Calculated properties

r2SCAN+rVV10 run on CsBePuSe3 (No. 11) finished: mean atomic volume = 31 Å³ per atom
r2SCAN run on LiNb5O8 (No. 14) finished: mean atomic volume = 13 Å³ per atom